Simulation summary

With PBEsol, we obtain for SbFeO₃ in R3c, rhombohedral ((0001) plane strained biaxially by +1%, remaining dimensions unchanged) a net spin moment of 0.0 μ_B/atom. Calculations on HfNbW₂Si₄ in Pmm2, orthorhombic with r²SCAN yield a calculated band gap of 0.0 eV.